Computed values

- Co3Cu4 (space group R3m), Au substituting for Cu (site 3 of 4), 25% Au: DFT-PBEsol average DOS within approximately ±0.4 eV of the Fermi level 0.775 states/eV per atom, spin polarisation near the Fermi level -56.68 %, total spin moment m_s of the cell 4.814 μB, maximum atom-resolved spin moment 1.680 μB
- Hf4AuZnN2 (space group P-6m2), (11-20) surface, 8.0 Å film: DFT-r2SCAN work function Φ 3.33 eV
- NaCd2InS4 (space group I-42m, no. 121), (100) facet, 12.1 Å film: DFT (LDA) calculated energy band gap 1.11 eV
- Ta2V3Mo (space group R-3m, no. 166): rMS-RPBEl (remark: doubtful: the average over energy may be far from the value at the Fermi level itself, and can even change the other way) average DOS within approximately ±0.4 eV of the Fermi level 0.740 states/eV per atom
- defect chalcopyrite ZnGa2Se4 (space group I-4, no. 82), point defect In_Zn, 1 in 5: DFT-PBEsol substitution energy 1.37 eV
- NbMo3S4Se4 (space group P-6m2, no. 187): GFN1-xTB (tight binding) (remark: doubtful: it relaxed to a cell whose proportions differ from the given one's by over 8%) stiffness matrix element C33 86.68 GPa, stiffness matrix element C44 5.13 GPa, isotropic Poisson ratio (VRH) 0.323
- Al4P3As (space group P3m1): DFT-PBEsol stiffness matrix element C13 43.24 GPa, stiffness matrix element C33 165.1 GPa, stiffness matrix element C44 34.35 GPa, isotropic Poisson ratio (VRH) 0.282, empirical Vickers hardness estimate 6.397 GPa, speed of sound (longitudinal, polycrystalline) 7.161 km/s
- Sr5Zn6 (space group Cmmm, no. 65), neutral point defect V_Zn (site 2 of 3), 33-atom cell, Sr-rich: DFT-r2SCAN energy of formation 0.35 eV
- ZrCo2Al (space group Pm-3m, no. 221): HSE12s magnetic moment per atom 0.63 Bohr magnetons per atom [measured: ZrCo2Al (L2_1, Fm-3m): saturation moment per atom 0.152 μB]
- AuCu2NiSn2 (space group C2/m, no. 12), (100) facet, 6.5 Å film: WC (remark: doubtful) average DOS within approximately ±0.2 eV of the Fermi level 0.615 states/eV per atom
- Ti3TaC2N2 (space group R-3m): DFT-r2SCAN average DOS within approximately ±0.2 eV of the Fermi level 0.354 states/eV per atom
- Ba3Cu4P4 (space group P-3m1, no. 164), point defect Sr_Ba (site 2 of 2), 1 in 9: DFT-PBEsol substitution energy -0.13 eV
- BaLaBi (space group I4/mmm, no. 139): DFT-r2SCAN formation energy per atom -0.95 eV per atom
- GaAlAsSb (space group P3m1), Bi substituting for Sb (next to 4 Ga), 1 in 9: MS1 (remark: doubtful: it includes the strain energy of another functional's geometry) substitution energy 0.49 eV
- Mg2Pd3Sb, (11-20)-oriented film, about 9 Å thick (on the ordered crystal's own axes), with Li for the outermost Mg: DFT-PBEsol average DOS within approximately ±0.2 eV of the Fermi level 0.416 states/eV per atom
- WVO4 (space group I4_1md, no. 109): DFT-PBEsol formation energy per atom -2.25 eV per atom
- Ir3Pt (space group R-3m), (11-20) surface, 4.1 Å film: HSE03 calculated energy band gap 0.00 eV
- Pd6NiAl2, (001)-oriented film, about 12 Å thick ({110} on the underlying tetragonal axes), with In for the outermost Al: DFT-r2SCAN average DOS within approximately ±0.2 eV of the Fermi level 0.565 states/eV per atom
- TiNbGa6 (space group P4/mmm, no. 123), neutral point defect Ti_Ga (next to 8 Ga and 4 Ti), 32-atom cell, from the pure elements: TM (remark: doubtful: it includes the strain energy of another functional's geometry) energy of formation 0.40 eV
- Ti2VCN2 (space group I4/mmm, no. 139), neutral point defect Vac_V, 30-atom cell, from the pure elements: DFT-PBEsol energy of formation 4.06 eV
- Ca8Pt5Au (space group I-4, no. 82): DFT-HSE06 average DOS within approximately ±0.4 eV of the Fermi level 0.342 states/eV per atom
- PbSnTe2, (11-20) film, about 9 Å thick ({110} on the underlying cubic axes), with Se for the outermost Te: HISS E_vac − E_VBM 4.96 eV
- CaCdC4N4S4 (space group C2): DFT-r2SCAN average distance from Ca to its 4 nearest neighbors 2.446 Å, average distance from Cd to its 4 nearest neighbors 2.397 Å
- CaFeNiSi2 (space group I-4m2, no. 119), point defect Mo_Fe, 1 in 5: DFT-PBEsol average DOS within approximately ±0.4 eV of the Fermi level 0.574 states/eV per atom